Simulation summary

ScAlN2 (Pna21), (100) surface | r²SCAN | surface formation energy 1.8 J m⁻²
L11 PtCo | r²SCAN | magnetic moment per atom 1.1 μB/atom [measured: PtCo (CuAu type, P4/mmm): saturation moment per atom 1 μB (0 K, ordered state)]
rhombohedral PbPoS₃ (R3c) | r²SCAN+rVV10 | calculated density 6.03 g cm⁻³ | atomisation energy per atom 3.20 eV atom⁻¹
monoclinic ordered Cs₁.₅K₀.₅PdC₂ (Cm) | r²SCAN | average volume per atom 28 Å³/atom
trigonal Y₃CN (P3m1) | r²SCAN | formation enthalpy -1.0 eV atom⁻¹
trigonal ordered WSiAs₀.₅P₂.₅ (P3m1), temperature: 300 | r²SCAN+rVV10 | maximum over directions of the lattice thermal conductivity (LTC) at 300 K using r²SCAN with a dispersion correction 89.4 W/m-K | lattice contribution to the thermal conductivity at 300 K (directional average, single isotope per element, r2SCAN + BTE) 63.54 W/m-K | r2SCAN BTE 4ph share of heat-carrying phonon scattering at T = 300 K 8.0 % | phonon mean free path at 50% cumulative lattice thermal conductivity at 300 K (BTE, r2SCAN) 224.6 nm | κph,a (300 K, r2SCAN BTE) 89.45 W/m-K | κL along b at 300 K (r2SCAN, phonon BTE) 89.45 W/m-K
HfW24O50 (P3) | r²SCAN | modulus of rigidity (G) 137 GPa | Young's modulus of elasticity 347 GPa
monoclinic Al₃CdSiN₅ (P2₁) | r²SCAN+rVV10 | average volume per atom 11 Å³/atom
Ag2ZnGeS4 (I-42m) | r²SCAN | vertical energy gap from the conduction band edge to the next band up 2.01 eV | smallest separation ΔE_min to the next band for near-edge hole states 0.00 eV | smallest principal effective mass of holes 0.85 m_e | hole effective mass in the heaviest direction 1.14 m_e | energy separation between the VBM and the opposite-spin valence band edge 0.00 eV | VB1–VB2 splitting at the VBM 0.00 eV
orthorhombic ordered Sn₀.₂₅Ge₀.₇₅O₂ (Cmmm), (221) facet | r²SCAN | surface formation energy 1.3 J m⁻²
trigonal iridium ditelluride | vdW-DF-cx | calculated density 10.32 g cm⁻³ | E_hull (compound itself excluded from the hull) 27 meV atom⁻¹ | total density of states (TDOS) at EF 0.58 per eV per atom [measured: density 10.3 g/cm³ (X-ray density)]
C54 titanium digermanide | GGA-PBEsol | calculated density 6.90 g cm⁻³ | E_hull (compound itself excluded from the hull) -60 meV atom⁻¹ | total density of states (TDOS) at EF 0.36 per eV per atom [measured: density 6.69 g/cm³ (TiSi2 type, X-ray)]
monoclinic Ca₂O₂F₂ (C2/m) | BSE on r²SCAN | linear dichroism in O K-edge XAS 16.41 Mb | BSE core-exciton binding energy of the first O K-edge peak 5.5 eV
paracostibite (cobalt antimony sulfide), temperature: 900, carriers: electrons, doping: 19 | r²SCAN | AMSET electron mobility along the second-best axis at 900 K 9 cm2/V·s | relative contribution of polar optical phonons to electron scattering in the pure crystal at 900 K 86 % | polar optical phonon scattering rate of electrons in the pure crystal at 900 K 72.6 per ps | electron drift mobility μ computed using AMSET at a carrier density of 10¹⁹ cm⁻³ and 900 K 9 cm2/V·s | electrical conductivity σ calculated with AMSET for 10¹⁹ cm⁻³ electron doping at 900 K 15 S/cm | maximum n-type power factor along the best axis at 900 K (AMSET) 50.0 μW/(cm K²)
Zr3SeS5 (P31m) | r²SCAN | r2SCAN-calculated ε_inf 8.49
rhombohedral Zr₇N₆H₂ (R-3m) | r²SCAN | calculated density 7.00 g cm⁻³ | E_hull (compound itself excluded from the hull) 3 meV atom⁻¹ | atomisation energy per atom 6.57 eV atom⁻¹ | total density of states (TDOS) at EF 0.17 per eV per atom